aqueous [AsO2(HPO4)(OH)]²⁻, tetrahedral, singlet, ligand bound by 1 phosphoryl O, protonated at phosphoryl O; ligand, in any protonation state: phosphate by ωB97M-V/SMD//B3LYP-D4 with no outer waters -> IAO net charge q(As) 2.11 e, HPO₄ ligand group charge from intrinsic atomic orbital analysis -1.50 e, OH ligand charge (IAO) -0.48 e, mean IAO charge per oxido ligand -1.06 e, IAO partial charge of the most positively charged hydrogen atom 0.395 e